[DFT (r2SCAN)] Gd3OsAl3Ge2 (space group #189): average net Bader charge per Gd atom = 1.46 e, average net Bader charge per Os atom = -4.24 e, average net Bader charge per Al atom = 1.32 e, average net Bader charge per Ge atom = -2.05 e
[DFT (r2SCAN)] Sr2Al3Ge (space group #187): dNN(Al–Al) = 2.54 angstrom, nearest-neighbour bond length d(Al–Ge) = 2.54 angstrom, nearest-neighbour bond length d(Sr–Al) = 3.48 angstrom
[DFT (r2SCAN)] BaRuIrGe2 (space group #119): Ba 5p electron count per atom (filled states) = 6.0, centre of gravity of the occupied Ba 5p states with respect to the Fermi energy = -13.32 eV, Ru 4d electron count per atom (filled states) = 7.6, centre of gravity of the occupied Ru 4d states with respect to the Fermi energy = -2.08 eV, Ir 5d electron count per atom (filled states) = 8.2, centre of gravity of the occupied Ir 5d states with respect to the Fermi energy = -2.83 eV
[r²SCAN+U] LaCrMoO6 (space group #163): n-type DOS effective mass = 1.4 m₀, Nc at 300 K = 4.2e+19 cm^-3, energy distance to the next-lowest conduction band with the same spin orientation = 0.13 eV, energy offset to the CBM of the other spin channel = 0.19 eV, hole effective mass mh* = 3.5 m₀, mdh* = 5.1 m₀
[r²SCAN+U] YCrSnO6 (space group #9): nearest-neighbour bond length d(Cr–O) = 1.81 angstrom, nearest-neighbour bond length d(Sn–O) = 2.02 angstrom, nearest-neighbour bond length d(Y–O) = 2.22 angstrom
[DFT (r2SCAN)] Sr5Cr2N6 (space group #15): main component Vzz of the EFG tensor at Cr = -3.22 ×10²¹ V/m², η of the EFG at Cr = 0.99, Cr quadrupolar coupling magnitude = 11.7 MHz, max. NQR freq. (Cr) = 6.72 MHz
[DFT (r2SCAN)] La2YInO6 (space group P21/c): nearest-neighbour bond length d(In–O) = 2.16 angstrom, nearest-neighbour bond length d(Y–O) = 2.23 angstrom, nearest-neighbour bond length d(La–O) = 2.37 angstrom
[DFT (r2SCAN)] MgRhIn4 (space group #51): plasma frequency = 4.36 eV, rms Fermi velocity ⟨v_F²⟩^(1/2) = 7.30 ×10⁵ m/s, ρ·λ = 20.5 ×10⁻¹⁶ Ω m², plasma frequency along the direction where it is lowest = 3.81 eV, max. plasma freq. = 5.18 eV, ρ0λ along the best axis = 15.3 ×10⁻¹⁶ Ω m²
[r²SCAN+rVV10] Fr2CuAsS4 (space group #2): cell volume per atom = 28.8 Å³/atom
[DFT (r2SCAN)] LaPdAu (space group #63): ρ × λ (worst axis) = 23.7 ×10⁻¹⁶ Ω m²
[DFT (r2SCAN)] Ag5ZnGa4 (space group #12): Ag 4d partial density of states at the Fermi level per eV per Ag atom = 0.053, Zn 3d partial density of states at the Fermi level per eV per Zn atom = 0.012, Ga 4s partial density of states at the Fermi level per eV per Ga atom = 0.094, Ga 4p partial density of states at the Fermi level per eV per Ga atom = 0.39
[DFT (r2SCAN)] Sr2Pd4Al3 (space group #64): nearest-neighbour bond length d(Pd–Al) = 2.55 angstrom, nearest-neighbour bond length d(Sr–Pd) = 3.02 angstrom